Computed values

WC predicts that NbVAu8 in Cmmm has a density of states within about 0.2 eV of the Fermi level of 0.546 states/eV per atom, a spin polarisation near the Fermi level of -6.63 % and a largest spin moment on one atom of 1.282 μB.
HSE06 predicts that SrCaPb2TeSe3 in Pm has a volume of 30.7 Å³ per atom.
PBEsol predicts that InGa2Al2As5 in Imm2 has a formation energy of -0.33 eV per atom.
r2SCAN predicts that SrAlGa4 in P6/mmm (same cell size and shape as SrMgGa4) has a resistivity times mean free path, ρλ (along c) of 25.87 10⁻¹⁶ Ω m².
rVV10 gives Sn6SSeTe4 in P3m1 (remark: doubtful: the gap is so narrow that the bands may be inverted) an electron effective mass of 0.18 electron masses.
HSE06 gives B2NP in P-4m2 (at 8 GPa) a change in volume of -3.084 %.
PBEsol0 gives Rb2TeO4 in I4/mmm a calculated smallest direct gap of 4.421 eV.
PBEsol predicts that MnAlO3 in R-3 (remark: not the ground state) has a volume of 9.3 Å³ per atom.